DFT results

formula, space group, case, method, CBM depth below vacuum [eV]
RbTlS, P3m1, "(11-20) surface, 6.4 Å film", HISS, 2.11